rev-vdW-DF2 run on ordered Mo0.25W0.75 in Immm finished: near-Fermi-level density of states (DOS, window half-width ≈ 0.2 eV) = 0.490 states/eV per atom, ⟨v_F⟩ = 7.251 10⁵ m/s
SCAN run on AlMo in P4/mmm finished: near-Fermi-level density of states (DOS, window half-width ≈ 0.2 eV) = 0.579 states/eV per atom, ⟨v_F⟩ = 7.479 10⁵ m/s
optB88-vdW run on W2B in I4/mcm, (110) in-plane biaxial strain of +1.5% finished: near-Fermi-level density of states (DOS, window half-width ≈ 0.2 eV) = 0.573 states/eV per atom
HISS run on ordered CdSe0.75Te0.25 in R-3m finished: near-Fermi-level density of states (DOS, window half-width ≈ 0.2 eV) = 0.079 states/eV per atom
vdW-DF2 run on Mo2Ti in Fmmm finished: near-Fermi-level density of states (DOS, window half-width ≈ 0.2 eV) = 1.129 states/eV per atom, ⟨v_F⟩ = 4.264 10⁵ m/s
DFT (PBEsol) run on OsPdP in F-43m, on the lattice of OsPdAs finished: near-Fermi-level density of states (DOS, window half-width ≈ 0.2 eV) = 0.446 states/eV per atom, ⟨v_F⟩ = 7.059 10⁵ m/s
HSE06 hybrid DFT run on MgHfZnGa in Pmmm, +2.25% biaxial strain in the (010) plane, other dimensions held finished: near-Fermi-level density of states (DOS, window half-width ≈ 0.2 eV) = 0.265 states/eV per atom, ⟨v_F⟩ = 7.471 10⁵ m/s, strain energy = 11.38 meV per atom, average in-plane stress (tensile positive) = 4.365 GPa
r2SCAN meta-GGA run on AlVNb6 in Pm-3 finished: near-Fermi-level density of states (DOS, window half-width ≈ 0.2 eV) = 0.999 states/eV per atom
BEEF-vdW run on AlMg in P4/mmm finished: near-Fermi-level density of states (DOS, window half-width ≈ 0.2 eV) = 0.400 states/eV per atom, ⟨v_F⟩ = 11.74 10⁵ m/s
HISS run on In2Ba in Fd-3m finished: near-Fermi-level density of states (DOS, window half-width ≈ 0.2 eV) = 0.460 states/eV per atom
TM run on IrLaP in P63/mmc (remark: doubtful: the average over energy may be far from the value at the Fermi level itself, and can even change the other way) finished: near-Fermi-level density of states (DOS, window half-width ≈ 0.2 eV) = 0.838 states/eV per atom
HISS run on SnLa4Se3 in I4/mmm, uniaxial strain ε = +0.8% along [100] finished: near-Fermi-level density of states (DOS, window half-width ≈ 0.2 eV) = 0.332 states/eV per atom, strain energy = 0.901 meV per atom, uniaxial stress (+ tensile, − compressive) = 1.195 GPa
optPBE-vdW run on GaCuBaGe2 in I-4m2 finished: near-Fermi-level density of states (DOS, window half-width ≈ 0.2 eV) = 0.307 states/eV per atom
HISS run on NbNi in P4/nmm finished: near-Fermi-level density of states (DOS, window half-width ≈ 0.2 eV) = 0.433 states/eV per atom, ⟨v_F⟩ = 5.263 10⁵ m/s, isotropic shear modulus μ (Hill approximation) = 84.23 GPa, Young's modulus E in the Hill approximation = 224.4 GPa, single-crystal elastic constant C11 = 302.0 GPa, single-crystal elastic constant C12 = 194.5 GPa; vs observed: NbNi (amorphous): Young's modulus 129.4 GPa
HSEsol run on Nb2Ru in I4/mmm finished: near-Fermi-level density of states (DOS, window half-width ≈ 0.2 eV) = 0.547 states/eV per atom, ⟨v_F⟩ = 5.614 10⁵ m/s, isotropic shear modulus μ (Hill approximation) = 74.27 GPa, Young's modulus E in the Hill approximation = 202.9 GPa, single-crystal elastic constant C11 = 354.3 GPa, single-crystal elastic constant C12 = 258.3 GPa
DFT (PBEsol) run on In3Al2P2Bi3 in R3m, cell parameters taken from In3Al2P2Sb3 finished: near-Fermi-level density of states (DOS, window half-width ≈ 0.2 eV) = 0.139 states/eV per atom